PBEsol predicts that 1L CuInP2Se6 (CuInP2S6 prototype) (biaxially strained by +1%, optimized starting from a polar structure, up-polarized) (remark: the same calculation in r2SCAN+rVV10 missed its lab check) has a signed offset of the mobile cation above the layer's midplane of 1.297 angstrom.